Calculated properties

| compound | case | functional | remark | result |
|---|---|---|---|---|
| amorphous HfO2 with 6.7 OH per nm² | H2O adsorbed on a full inhibitor layer of acetic acid (bound by AcOH + OH* → C2H3O2* + H2O; 6.7 per nm²), 1.19 nm² cell | transition-state theory on optB88-vdW//r²SCAN+rVV10 | r2SCAN+rVV10 missed its lab check on layers' densities and losses; one patch of a glass that a learned potential made | k_B T² d ln k_des/dT for molecular desorption at 250 °C 0.50 eV; log10(k_des/s⁻¹) for molecular desorption at 150 °C 10.0; log10(k_des/s⁻¹) for molecular desorption at 250 °C 11.1; log10(k_des/s⁻¹) for molecular desorption at 350 °C 11.9; log10(k_des/s⁻¹) for molecular desorption at 450 °C 12.4 |
| a-SiO₂ with a surface OH coverage of 4.1 per nm² | (cyclopentadienyl)tris(dimethylamido)hafnium adsorbed on a full inhibitor layer of (dimethylamino)dimethyl(octyl)silane (bound by SiMe2(nOct)(NMe2) + H* → SiC10H23* + C2H7N; 2.8 per nm²), 1.45 nm² of surface per supercell | transition-state theory on ωB97M-V//r²SCAN+rVV10 | not checked against measurements; one patch of a glass that a learned potential made; the slab has a lower form; with estimated vibrations | k_B T² d ln k_des/dT for molecular desorption at 250 °C 1.13 eV; log10(k_des/s⁻¹) for molecular desorption at 150 °C 5.7; log10(k_des/s⁻¹) for molecular desorption at 250 °C 8.3; log10(k_des/s⁻¹) for molecular desorption at 350 °C 10.0 |
| bare TiN(100) | tris(methylcyclopentadienyl)yttrium adsorbed on a full inhibitor layer of butanethiol (bound by BuSH → C4H9S* + ½ H2; 5.6 per nm²), less one molecule per cell,, 1.78 nm² cell | transition-state theory on optB88-vdW//r²SCAN+rVV10 | not checked against measurements; its electronic state is in doubt; the reference layer relaxed to a lower form; with estimated vibrations | k_B T² d ln k_des/dT for molecular desorption at 250 °C 0.78 eV; log10(k_des/s⁻¹) for molecular desorption at 150 °C 8.9; log10(k_des/s⁻¹) for molecular desorption at 250 °C 10.7; log10(k_des/s⁻¹) for molecular desorption at 350 °C 11.9 |
| W(110), with half a layer of O in threefold hollows (2×1) | tricarbonyl(trimethylenemethane)ruthenium adsorbed on a full inhibitor layer of (dimethylamino)trimethylsilane (bound by SiMe3(NMe2) → SiC3H9* + C2H6N*; 1.2 per nm²), less one molecule per cell,, 1.70 nm² cell | transition-state theory on optB88-vdW//r²SCAN+rVV10 | not checked against measurements; with estimated vibrations | k_B T² d ln k_des/dT for molecular desorption at 250 °C 0.76 eV; log10(k_des/s⁻¹) for molecular desorption at 150 °C 8.5; log10(k_des/s⁻¹) for molecular desorption at 250 °C 10.3; log10(k_des/s⁻¹) for molecular desorption at 350 °C 11.4 |